DFT results

Task: estimate the MS-B86bl result for Al₃HfRh₈ [P3m1].
Answer: average DOS within approximately ±0.4 eV of the Fermi level 0.796 states/eV per atom

Q: What does r2SCAN meta-GGA give for Sr₄PbTe₅ [I4/mmm]?
A: The hole conductivity effective mass (directional harmonic mean) is 0.243 m0.

Q: What does PBEsol+DMFT give for Co2NiAl3 [P4/mmm]?
A: The maximum long-time d-shell magnetic moment in the paramagnetic phase is 0.196 μ_B, the largest unscreened (instantaneous) d-shell local moment is 1.324 μ_B and the quasiparticle mass renormalization is 1.374.

Q: What does GGA-PBEsol give for Na₂AgAsSeS₃ [Cm]?
A: The median energy of optical transitions is 4.135 eV.

Task: estimate the rigid-ion Morse (force field) result for Ba₂TiSnO₆ [Fm3̄m] (biaxial ε∥ = -1.5%, (001) plane).
Answer: E_strain 4.795 meV per atom and mean biaxial stress (tension positive) -3.934 GPa

Task: estimate the GGA-PBEsol result for ZrTa₂Fe₃ [P4/mmm] (biaxial ε∥ = +2.4%, (001) plane) (remark: doubtful).
Answer: E_strain 15.48 meV per atom

Q: What does HISS give for RuTaO₄ [P2/c]?
A: The largest local spin magnetic moment μ_spin is 0.760 μ_B.

Q: What does EAM (force field) give for Fe2Co9Pd [P3m1]?
A: The softest optical mode frequency at q = 0 (negative if unstable) is 31.07 cm^-1.